The model's 3 Hf atoms bonded to five O and two N in the amorphous HfO2 in a stack of (001) silicon with HfO2 over a nitrogen-containing SiO2 interlayer was studied in PBEsol on HSE06 geometries (remark: atoms' shifts narrowly missed their lab check; one small model of the interface; the frozen core made Hf's shifts 21% too large in test molecules), where its mean initial-state ΔBE(Hf 4f) relative to the a-HfO2 interior average equals 0.06 eV, its min. initial-state Hf 4f CLS (vs. a-HfO2 interior average) equals -0.23 eV and its highest initial-state contribution to the hafnium 4f binding-energy shift relative to the mean line inside the a-HfO2 equals 0.34 eV.